{"formula": "(110) La₂NSeF surface", "sg": "C2/m", "case": "7.6 Å slab", "xc": "HISS", "remark": "doubtful: the cells may differ in a second way, such as a distortion that only some of them made, so their differences needn't come from the stated change", "electron affinity [eV]": 1.4}
{"formula": "Na₃Sr₃Sb₂Bi", "case": "(10-10) film, roughly 14 angstroms thick, using the ordered phase's crystallographic axes", "xc": "HISS", "electron affinity [eV]": 2.1}
{"formula": "CsRbSb2S4", "sg": "C2", "case": "(100) surface, 11.8 Å film", "xc": "vdW-DF-C09", "electron affinity [eV]": 2.6}
{"formula": "TiPt₃TeSe₇", "sg": "Cm", "case": "sheet, 2-layer stack", "xc": "r2SCAN+rVV10", "remark": "doubtful", "electron affinity [eV]": 5.4}
{"formula": "(100) Al₃Ga₂N₅ surface", "sg": "C2/m", "case": "9.8 Å slab", "xc": "HSE06", "electron affinity [eV]": 2.3}
{"formula": "Cs2Ge3Te5", "sg": "C2/m", "case": "(010) surface, 4.3 Å film", "xc": "r2SCAN+rVV10", "electron affinity [eV]": 3.6}
{"formula": "(112̄0) CuSiAsS surface", "sg": "R3m", "case": "9.4 Å slab", "xc": "r2SCAN", "electron affinity [eV]": 4.8}
{"formula": "(112̄0) HgCdO₂ surface", "sg": "R3̄m", "case": "5.2 Å slab", "xc": "SOGGA", "electron affinity [eV]": 4.2}
{"formula": "Mo5S6Se4", "sg": "Cm", "case": "sheet, 1 layer", "xc": "r2SCAN+D3(BJ)-ATM", "electron affinity [eV]": 4.2}
{"formula": "(110) SnCuSbSe₃ surface", "sg": "P2₁/m", "case": "10.7 Å slab", "xc": "HISS", "electron affinity [eV]": 3.9}
{"formula": "(010) Sc₄N₂Se₃ surface", "sg": "C2/m", "case": "5.5 Å slab", "xc": "LDA", "electron affinity [eV]": 4.0}
{"formula": "(112̄0) Th₂N₂Se surface", "sg": "P3̄m1", "case": "8.0 Å slab", "xc": "mBEEF", "electron affinity [eV]": 2.3}
{"formula": "MgLaNO", "sg": "Pca21", "case": "(100) surface, 11.4 Å film", "xc": "r2SCAN", "electron affinity [eV]": 1.7}
{"formula": "NiWO4", "sg": "P2/c", "case": "(110) surface, 7.1 Å film", "xc": "HSE06", "remark": "not the ground state", "electron affinity [eV]": 5.3}
{"formula": "SiBiTe₃", "case": "sheet", "xc": "rMS-RPBEl", "electron affinity [eV]": 3.8}
{"formula": "Sn₂CaO₃", "sg": "Pnma", "case": "sheet, 2-layer stack", "xc": "HSE06+D3", "electron affinity [eV]": 2.8}
{"formula": "(001) lithium oxide surface", "sg": "P4₂/mnm", "case": "18.4 Å slab", "xc": "HISS", "electron affinity [eV]": 1.2}
{"formula": "MgSnBi2", "sg": "I-42d", "case": "(110) surface, 14.2 Å film", "xc": "PBEsol", "electron affinity [eV]": 4.3}
{"formula": "orthorhombic LaYO3", "sg": "Pnma", "case": "(100) surface, 6.0 Å film", "xc": "r2SCAN", "electron affinity [eV]": 1.9}
{"formula": "(100) In₂AgAsSe₂ surface", "sg": "I4̄m2", "case": "4.3 Å slab", "xc": "GAM", "electron affinity [eV]": 4.3}
{"formula": "Cd2ZnS2Te", "sg": "Imm2", "case": "(010) surface, 8.4 Å film", "xc": "SG4", "electron affinity [eV]": 4.0}
{"formula": "(001) MoSc₂O₆ surface", "sg": "P4₂/mnm", "case": "4.6 Å slab", "xc": "HISS", "electron affinity [eV]": 1.8}
{"formula": "ScSbS₃", "sg": "P2₁/m", "case": "sheet, 2-layer stack", "xc": "r2SCAN+D3(BJ)", "electron affinity [eV]": 4.8}
{"formula": "TlInSe", "case": "(100) film, about 11 Å thick (on the ordered crystal's own axes), with Cs for the outermost Tl", "xc": "PBEsol", "electron affinity [eV]": 1.9}
{"formula": "(100) silver thioarsenate surface", "sg": "Pmn2₁", "case": "15.5 Å slab", "xc": "BLYP+D3", "electron affinity [eV]": 4.2}
{"formula": "(100) RhCs₄O₄ surface", "sg": "I4/m", "case": "12.9 Å slab", "xc": "sX-LDA", "remark": "not the ground state", "electron affinity [eV]": 1.2}
{"formula": "(110) CoLaSrH₆ surface", "sg": "F4̄3m", "case": "5.1 Å slab", "xc": "HISS", "remark": "doubtful", "electron affinity [eV]": 2.5}
{"formula": "Mo₂S₂SeTe", "sg": "Pm", "case": "sheet, 1 ML", "xc": "TASK", "remark": "doubtful", "electron affinity [eV]": 3.5}
{"formula": "(100) SnCs₂BrI₃ surface", "sg": "Immm", "case": "11.5 Å slab", "xc": "r2SCAN+D3(BJ)", "electron affinity [eV]": 3.1}
{"formula": "SnGeS₂Se₂", "sg": "P2₁/m", "case": "sheet, 2-layer stack", "xc": "HSE06", "electron affinity [eV]": 5.2}
{"formula": "(112̄0) CoLaPoO₆ surface", "sg": "P312", "case": "5.2 Å slab", "xc": "PBEsol", "electron affinity [eV]": 5.5}
{"formula": "(010) InSrClBr₂ surface", "sg": "P2₁/m", "case": "9.4 Å slab", "xc": "PBEsol", "electron affinity [eV]": 2.4}